Computed values

compound & space group & system & theory & remark & result \\
\hline
HfZrO4 & Pc & Al on Hf's site next to C on O's site, polar orthorhombic phase, Hf and Zr in alternate (001) planes, charge 0, at a 3-fold site of O, C1 symmetry, local vibrational mode: the highest of 2, shared by the defect's C and Al & HSE06 at r²SCAN's lattice & its lab check passed, but had no case like this & harmonic vibrational frequency 878 cm-1 \\
Ge & - & fluorine–aluminum defect pair (F$_{i}$–Al$_{Ge}$), at the measured lattice, charge -2, C3v symmetry, local vibrational mode: the 2nd highest of 2, 2-fold degenerate & PBEsol & - & harmonic mode frequency ω (64-site supercell, Brillouin zone sampled at one point) 386 cm-1 \\
hydroxylated MgO(111) at a bridging-OH coverage of 13.1 per nm² & - & band of the antisymmetric C-H stretch of CH3 bonded to N (3 modes per cell) at the reacting site after the step O-H* + Hf(NMe2)4 → O-Hf(NMe2)3* + HNMe2, 0.9 nm² cell & PBEsol & such values missed their lab check in r2SCAN+rVV10; the product may have lower forms & intensity-weighted mean harmonic frequency 2976 cm-1 \\
wurtzite AlN & P63mc & Zr on Al's site next to interstitial N, charge -2, Cs symmetry, local vibrational mode: the highest of 3 & r²SCAN & - & harmonic vibrational frequency 1084 cm-1; harmonic mode frequency ω (72-site supercell, Brillouin zone sampled at one point) 1074 cm-1; harmonic wavenumber after ¹⁴N → ¹⁵N isotopic substitution at the defect N atom 1080 cm-1; harmonic vibrational wavenumber after ¹⁴N → ¹⁵N isotopic substitution of one N atom 2.28 Å from the defect's N 1057 cm-1 \\
low-cristobalite SiO$_2$(101) (single-silanol coverage: 4.9 nm⁻²) & - & band of the antisymmetric C-H stretch of CH3 bonded to N (the higher in wavenumber of 2 such; 2 modes per cell) at the reacting site after the step O-Mo(NMe2)3* → O-MoH(NMe2)2* + MeN=CH2 (earlier: Mo(NMe2)4 binds at O-H and loses NMe2 as HNMe2), 1.6 nm² cell & r²SCAN+rVV10 & such values missed their lab check in r2SCAN+rVV10; the product may have lower forms & intensity-weighted mean harmonic frequency 3127 cm-1; ν$_{anh}$ (Morse estimate) 2999 cm-1; harmonic wavenumber with deuterium substituted for hydrogen 2316 cm-1 \\
clean (0001) surface of ruthenium & - & band of the bend of OH bonded to three Ru (mixed with the antisymmetric Ru-O stretch of OH bonded to three Ru; 2 modes per cell) at the reacting site after the step H2O → OH* + H* (H2O dissociates at a bond to H), 1.0 nm² cell & PBEsol & such values missed their lab check in r2SCAN+rVV10; the product may have lower forms & intensity-weighted mean harmonic frequency 473 cm-1 \\
ZnO & - & sodium–nitrogen defect pair (Na$_{Zn}$–N$_{O}$), charge +2, C1 symmetry, local vibrational mode: the 2nd highest of 2, mostly of atoms other than the defect's N, in a phonon gap & r²SCAN & its lab check passed, but had no case like this & harmonic vibrational frequency 365 cm-1; harmonic wavenumber after ¹⁴N → ¹⁵N isotopic substitution at the defect N atom 364 cm-1 \\
β-Si$_3$N$_4$(0001) functionalized with NH$_2$ at 6.0/nm² and NH at 6.0/nm² & - & band of the bend of NH bonded to two Si (the 4th highest in wavenumber of 4 such; one mode per cell) at the reacting site after the step N-H* + SiCl4 → N-SiCl3* + HCl, 1.5 nm² cell & PBEsol & such values missed their lab check in r2SCAN+rVV10; the product may have lower forms & harmonic frequency 993 cm-1 \\
otherwise H-covered Si(110) & - & band of the antisymmetric Ge-H stretch of GeH3 bonded to Si (2 modes per cell) at the reacting site after the step Ge2H6(g) → GeH3* + GeH3* (at two top atoms that face each other across a trough (bare Si and bare Si)), 1.3 nm² cell & rev-vdW-DF2 & the product may have lower forms & intensity-weighted mean harmonic frequency 2086 cm-1 \\
aminated monoclinic HfO2(001), with 3.8 bridging NH2 and 3.8 bridging OH per nm² & - & band of the Hf-N stretch of NH bonded to three Hf (mixed with the bend of NH bonded to three Hf; the higher in wavenumber of 2 such; one mode per cell) at the reacting site after the step N-H* + HfCl4 → N-HfCl3* + HCl, 1.1 nm² cell & rev-vdW-DF2 & such values missed their lab check in r2SCAN+rVV10; the product may have lower forms & harmonic frequency 641 cm-1 \\
ZnTe & - & phosphorus–aluminum defect pair (P$_{Te}$–Al$_{Zn}$), charge 0, C3v symmetry, local vibrational mode: the highest of 6 found about its light atoms, shared by the defect's Al and P & PBEsol at r²SCAN's lattice & the defect has a further local mode, which wasn't calculated; further local modes may be missing & harmonic mode frequency ω (64-site supercell, Brillouin zone sampled at one point) 402 cm-1 \\
amorphous InGaZnO$_4$ surface carrying 6.9 × 10¹⁴ OH/cm² & - & band of the O-H stretch of weakly hydrogen-bonded OH bonded to two Zn (one mode per cell) at the reacting site before the step O-H* + O-MoO2Cl* → (O)2MoO2* + HCl (earlier: MoO2Cl2 binds at O-H and loses Cl as HCl), 1.2 nm² cell & PBEsol & such values missed their lab check in r2SCAN+rVV10; one small patch, and a learned potential made the glass & harmonic frequency 3615 cm-1 \\
clean (110) surface of molybdenum & - & band of the bend of CH bonded to two C, Mo and Pt (mixed with the rock of CH3 bonded to C; bend of CH bonded to two C and three Mo; one mode per cell) at the reacting site after the step Pt(MeCp)Me3 → Pt(MeCp)Me2* + Me*, 1.1 nm² cell & r²SCAN+rVV10 & such values missed their lab check in r2SCAN+rVV10; other bonds also changed, which the equation doesn't show; the product may have lower forms & harmonic frequency 1036 cm-1 \\
GaN & - & magnesium–boron defect pair (Mg$_{Ga}$–B$_{Ga}$), charge 0, C1 symmetry, local vibrational mode: the 2nd highest of 9 & r²SCAN & - & harmonic vibrational frequency 884 cm-1; ω$_{harm}$ (defect B: ¹¹B → ¹⁰B) 911 cm-1; harmonic frequency ω with nitrogen-15 substituted for one nitrogen-14 atom at a distance of 1.53 Å from the defect's boron 878 cm-1 \\
2H-MoS$_2$ & P6$_3$/mmc, #194 & tungsten–nitrogen defect pair (W$_{Mo}$–N$_{S}$), 2H polytype, at the measured lattice, charge -1, Cs symmetry, local vibrational mode: the highest of 4 & HSE06 & - & harmonic vibrational frequency 609 cm-1 \\
GaAs & - & carbon in an interstitial position (C$_{i}$), charge +1, C2v symmetry, local vibrational mode: the highest of 2, mainly a stretch of Ga-C & RPBE at r²SCAN's lattice & - & harmonic mode frequency ω (64-site supercell, Brillouin zone sampled at one point) 730 cm-1 \\